[transition-state theory on r2SCAN+rVV10 with PBEsol's prefactor] single Bi adatom at an A step (with a square microfacet) of Hf(0001) (remark: this method missed its lab check on barriers; the slab's magnetism may be an artefact): adatom jump rate per path on the terrace at 25 °C = 3.1e+10 s⁻¹
[hybrid DFT (HSE06)] GaP, Li_Ga, charge -1, spin 1/2, about C3v symmetry, nucleus: Ga with 4 P at 2.34 to 2.38 Å, 2.34 Å from the atom with the most spin, mean of 3 alike: Voronoi spin population of the atom = 0.003 electrons, Ns↑ − Ns↓ in the atom's PAW sphere = -0.004 electrons, p contribution to the site's PAW-sphere spin magnetisation = -0.003 electrons, d-orbital spin population in the atom's PAW sphere = 0.010 electrons
[DFT (r2SCAN)] GaN, In_Ga-B_Ga, charge 0, C1 symmetry, local vibrational mode: the 3rd highest of 7 found about its light atoms (remark: the defect has a further local mode, which wasn't calculated; may lie within the host's longitudinal optical band): change in harmonic wavenumber when the defect's boron-11 atom is replaced by boron-10 = 11.8 1/cm
[hybrid DFT (HSE06)] C-type La2O3, W_La, substitutional on Wyckoff letter d (multiplicity 24), surrounded by 6 oxygen atoms averaging 2.45 Å away: dNN(W–O) at q = +3 = 1.89 Å, W displacement from the ideal lattice site, charge state +3 = 0.05 Å, dNN(W–O) at q = +2 = 1.89 Å, W displacement from the ideal lattice site, charge state +2 = 0.01 Å, dNN(W–O) at q = +1 = 1.84 Å, W displacement from the ideal lattice site, charge state +1 = 0.82 Å
[DFT-PBEsol] Ti diffusion along the Σ3 (112)[1-10] symmetric tilt grain boundary in fcc Cu (remark: the same calculation in r2SCAN missed its lab check): Em of the substitutional Ti–Cu vacancy pair along [1-10] = 0.60 eV, Em of the substitutional Ti–Cu vacancy pair along [11-1] = 1.06 eV, Em(Ti_i) along [1-10], interstitial or interstitialcy = 0.76 eV, Em(Ti_i) along [11-1], interstitial or interstitialcy = 0.98 eV
[HISS] monoclinic HfO2 (space group P2_1/c), V_O-Ba_Hf, at the O site with 3 Hf neighbors (average distance 2.08 Å), spin moment 0 μB in the +2 charge state and 1 μB in the +1 charge state (remark: one charge is never the lowest (negative U); from an extrapolated curve; such values missed their lab check): E_rel (q = +2, from the q = +1 geometry) = 3.28 eV
[ωB97X-D3(BJ)] gaseous ZrCl4(NCMe)⁻, doublet, rearranged, anion of: (acetonitrile)tetrachlorozirconium: energy of zero-point vibrations = 1.395 eV
[DD-PBE0 on HSE06 geometries] wurtzite AlN (space group P63mc), Li on Al's site next to Zn on Al's site, charge 0, spin 3/2, about Cs symmetry, nucleus: Li with 4 N at 1.96 to 2.13 Å, part of the defect, 2.13 Å from the atom with the most spin: ⁷Li isotropic hyperfine coupling constant = 0.99 MHz, axial component b of the ⁷Li hyperfine tensor (A∥ = A_iso + 2b) = -1.42 MHz, ⁷Li quadrupolar coupling constant CQ = 0.18 MHz, Voronoi spin population of the atom = 0.109 electrons
[LAK with a full core hole on r2SCAN geometries] amorphous In-Zn-O with In:Zn = 1:1, O atom (of a hydroxyl; neighbours Zn at 2.03 Å (which has 5 O), In at 2.27 Å (6 O), In at 2.36 Å (5 O); H at 0.984 Å; 0.98 Å from the defect) at interstitial H (charge +1; as a hydroxyl; nearest metals Zn at 2.5 Å, Zn at 2.6 Å, Zn at 2.6 Å, In at 2.6 Å and In at 2.8 Å) (remark: such values missed their lab check; a learned potential made the glass): ΔE_onset (O K-edge XAS, relative to the same atom without the defect) = 1.76 eV, E_centroid(with defect) − E_centroid(without defect) for the same atom's O K-edge absorption = 1.15 eV
[r2SCAN+rVV10 on rescaled r2SCAN geometries] Ta2N (space group P-31m), P_i, energetically preferred kick-out site, P on the N site with the N atom pushed off-lattice, P coordinated by 6 Ta, P2 molecule as P source (remark: not checked against measurements; the lowest interstitial has a host atom off its site, which may take a high barrier to reach; in the undisturbed crystal it would dissolve less, bind to vacancies more strongly and perhaps move faster): solution energy E_sol excluding zero-point energy = 1.20 eV, ZPE-corrected solution energy (ZPE from r2SCAN) = 1.26 eV
[ωB97M-V//ωB97X-D3(BJ)] gas-phase dissociative electron attachment e⁻ + SnF(hmds) → Sn(hmds) + F⁻, hmds: bis(trimethylsilyl)amido (remark: not checked against measurements): thermodynamic energy threshold E_thr at 0 K = 1.94 eV
[LAK on r2SCAN geometries] amorphous 3:1:1 indium-gallium-zinc oxide, Zn atom (bonded to 4 O; to 5 O without the defect; 2.07 Å from the defect) at an O vacancy with one H 3.9 Å away (charge +1; as H on metal; the missing O was bonded to 1 In and 3 Zn; the metals nearest to the vacant site are Zn at 2.0 Å, Zn at 2.1 Å, Zn at 2.4 Å, In at 2.5 Å and In at 3.0 Å) (remark: such values missed their lab check; a learned potential made the glass): ⁶⁷Zn NQCC (C_Q) = -18.4 MHz
[DFT (r2SCAN)] amorphous 4:2:3 indium-gallium-zinc oxide, O atom (bonded to 3 In; to 4 In without the defect; 2.36 Å from the defect) at an O vacancy (charge +2; the missing O was bonded to 2 In, 1 Ga and 1 Zn; nearest metals In at 2.1 Å, Zn at 2.3 Å, Ga at 2.5 Å, In at 2.7 Å and In at 3.4 Å) (remark: such values missed their lab check; a learned potential made the glass): C_Q(¹⁷O) = 4.28 MHz, asymmetry ηQ of the quadrupole coupling tensor = 0.25
[ωB97M-V/C-PCM//B3LYP-D4] aqueous cleavage of the Si-Si bond of Si(OH)-Si at a corner of a ten-atom silicon cage capped with H, as on a (111) face (a cluster model of silicon), by OH⁻ with N(CH3)4⁺, 3 more waters included explicitly, 1 mol dm⁻³ etchant with its components already associated, proceeds directly with no adduct (remark: this method missed its lab check; the change with temperature is unreliable; a lower path may exist): log10 of the Eyring rate constant per bond (s⁻¹) at 80 °C and 1 M preassociated etchant = 3.2
[DFT (r2SCAN)] cubic diamond (C), Ir_C, defect charge of -1: d(Ir–C) to the closest C atom = 1.84 Å, radial force constant of the shortest Ir–C pair = 35.1 eV/Å², interatomic distance r between Ir and its 2nd–4th closest C atoms = 1.86 Å, Ir–C stretching force constant for the 2nd to 4th nearest C atoms = 31.4 eV/Å²
[rev-vdW-DF2] bare Ti(0001), ordered monolayer of the carboxylic acid C13H26O2 (R-COOH → RCOO* + ½ H2, R = dodecyl), 4.49 molecules per nm², 1 per cell (remark: not checked against measurements; r2SCAN+rVV10's magnetism here may be an artefact): work function Φ of the uncoated substrate = 4.58 eV